Calculated properties

When LaOs<sub>3</sub>IrAs<sub>12</sub> (R-3, no. 148) is calculated with r²SCAN, the magnetic moment per atom is 0.00 μB per atom.
When the (0001) surface of Zr17N18 (R-3m) is calculated with r²SCAN (remark: on (0001), with the saddle 0.23 eV below the gas), the DFT-r2SCAN reaction barrier for H<sub>2</sub>O dissociation starting from the free molecule and clean surface is 0.00 eV.
When IrSi<sub>64</sub> (R-3m, no. 166) is calculated with r²SCAN, the density is 2.54 g cm⁻³, the ΔE vs. competing phases is 58 meV atom⁻¹, the cohesive energy E<sub>c</sub> is 4.67 eV per atom and the total density of states (TDOS) at E<sub>F</sub> is 0.14 per eV per atom.
We ran the study of a defect in HSE06 (with r²SCAN's lattice and size correction) on a Zr substitutional on La (Zr<sub>La</sub>) in monoclinic LaTaO<sub>4</sub> and found that its dopant donor ionisation energy from the conduction-band edge calculated with HSE06 is 0.07 eV and its ionisation energy of the defect's deepest level with respect to the nearer band edge (HSE06) is 0.64 eV.
We ran r²SCAN on Ti<sub>5</sub>Pd<sub>2</sub>C<sub>4</sub> (R-3m, no. 166) and found that its rigidity modulus is 112 GPa and its Young's modulus of elasticity is 285 GPa.
We ran r²SCAN on SnO(SO4) (Pnma) (gap: HSE06, wavelength: 589, thickness: 500) and found that its calculated Kane energy at the minimum direct band gap is 0.00 eV.
When Pd<sub>2</sub>CuGa (P4/mmm, no. 123) is calculated with r²SCAN, the formation enthalpy is -0.48 eV per atom.
We ran HSE06 on UB<sub>2</sub>O<sub>6</sub> (C2/c, no. 15) and found that its calculated minimum vertical gap between the valence and conduction bands is 4.77 eV.
When Gd<sub>2</sub>YO<sub>3</sub>ClF<sub>2</sub> (P4/nmm, no. 129) is calculated with r²SCAN+rVV10, the magnetic moment per atom is 0.00 μB per atom.
We ran r²SCAN on Rb<sub>2</sub>TeCl<sub>2</sub>F<sub>4</sub> (P-1, no. 2) and found that its energy gain upon hole self-trapping is 1.09 eV and its hole polaron level above the VBM is 2.90 eV.
We ran r²SCAN on Pd<sub>4</sub>Al<sub>3</sub>Ge (Im-3m, no. 229) and found that its rigidity modulus is 45 GPa and its Young's modulus of elasticity is 124 GPa.
We ran r²SCAN on TaGaAs (P4/nmm, no. 129) and found that its bulk modulus B is 154 GPa.